Calculated properties

With r2SCAN, we obtain for Pd3Sr2Ge5 in Ibam an E_form of -0.64 eV per atom.
With r2SCAN, we obtain for AlCaNaH6 in F-43m an E_form of -0.35 eV per atom.
With r2SCAN, we obtain for KCmW2O8 in C2/c a me* (4° from [10−1]) of 2.6 m_0, a me* (21° from [101]) of 3.7 m_0 and an electron effective mass along [010] of 19 m_0.
With r2SCAN shifted to the HSE06 gap with spin–orbit coupling, we obtain for Bi3AsS6 in Cmc2_1 a calculated absorption onset energy minus bandgap of 0.06 eV, a direct optical absorption onset E_onset at 10 μm⁻¹ of 1.75 eV, an α_dir(589 nm) of 24 per μm and an ideal solar conversion efficiency of a 0.5 micron thick PV cell without phonon-assisted absorption of 30.0 %.
With r2SCAN, we obtain for AcRuGeN in P4/nmm a calculated bandgap energy of 0.00 eV.
Calculations on Ir7Mg4P6 in Im-3m with r2SCAN yield an Ir 5d partial density of states at the Fermi level per eV per Ir atom of 0.29 and a P 3p partial density of states at the Fermi level per eV per P atom of 0.15.
Calculations on GaRu4Hf3 in Pmmm with r2SCAN yield a calculated energy gap including spin-orbit interaction of 0.00 eV.
Calculations on C6H9N3O2 in P2_1 with r2SCAN+rVV10 yield an E above hull of 141 meV per atom, an atomisation energy per atom of 4.70 eV per atom and a density ρ of 1.53 g/cc.
Calculations on C15H11BrO2S in P-1 with r2SCAN+rVV10 yield an elastic stiffness constant C44 of 6.9 GPa, an elastic stiffness constant C55 of 8.0 GPa, an elastic stiffness constant C66 of 4.3 GPa, an elastic stiffness constant C14 of -0.9 GPa, an elastic stiffness constant C15 of -1.1 GPa and an elastic stiffness constant C16 of 0.0 GPa.
With r2SCAN, we obtain for Zr2IrGa8 in P4/mmm a number of 4d electrons per zirconium atom in filled states of 3.3, a zirconium 4d band centre (filled states only, Fermi level at zero) of -2.91 eV, a number of 5d electrons per iridium atom in filled states of 8.1, an iridium 5d band centre (filled states only, Fermi level at zero) of -3.72 eV, a number of 4s electrons per gallium atom in filled states of 1.1 and a gallium 4s band centre (filled states only, Fermi level at zero) of -7.00 eV.
With r2SCAN shifted to the HSE06 gap with spin–orbit coupling, we obtain for Mg8Sn3Si in Pm-3m an α_dir(589 nm) of 6.6 per μm and an ideal solar conversion efficiency of a 0.5 micron thick PV cell without phonon-assisted absorption of 0.6 %.
With r2SCAN+rVV10, we obtain for C20H12N4S4 in P-1 a number of 3p electrons per sulfur atom in filled states of 3.9 and a band center ε_3p − E_VBM of occupied S states of -3.08 eV.